Calculations on Fe3Mn2 (Fmmm) with PBEsol yield a volume of 10.7 A^3/atom.
With MACE-MPA-0 (machine-learned potential), we obtain for Bi2OSi2 (I4/mmm) a C11 of 48.86 GPa, a C12 of 49.53 GPa, a C13 of 26.74 GPa, a C33 of 33.84 GPa and a C44 of -1.36 GPa.